formula; space group; system; experiment; functional; remark; result
RuWS4; P21/c; under an applied pressure of 5 GPa; -; LDA; -; theoretical E_gap 0.00 eV
hexagonal close-packed Li; -; shear strain of +3.6% between the [11-20] and [1-100] directions; -; MEAM (force field); without LO-TO splitting; highest optical phonon frequency at Γ 252 cm-1
CSi3; R3m; +1.2% biaxial strain in the (0001) plane; -; PBE; -; average volume per atom 15.1 Å3/atom
Ti2SrBaO6; P4/mmm; -; -; r²SCAN+D3(BJ); -; conduction-band effective mass 0.62 m0
K2NiF4-type Ca2GeO4; I4/mmm; under an applied pressure of 10 GPa; Ca2GeO4 (K2NiF4 type, I4/mmm) at ambient pressure: a = 3.7, c = 11.88 Å (298 K, X-ray powder diffraction), density 4.42 g/cm³ (298 K, X-ray density, X-ray powder diffraction); PBEsol; -; "a-axis lattice constant 3.657 Å; unit-cell edge length c 11.47 Å; density ρ 4.692 g/cc; mean nearest-neighbour (NN) spacing 1.944 Å; distance from oxygen to the closest atom in its first coordination shell 1.829 Å; maximum first-shell bond length around oxygen 1.880 Å"
In2Zn2O5; P63/mmc; -; -; rSCAN; -; direction-averaged hole mass mh (harmonic mean) 2.399 m0
SbB7N8; Amm2; -; -; GFN1-xTB (tight binding); -; lowest q = 0 optical phonon frequency ν_opt (minus sign if imaginary) -567.2 cm-1
ordered In0.5Al0.5P; P3m1; -; -; LDA; -; bulk modulus K 79 GPa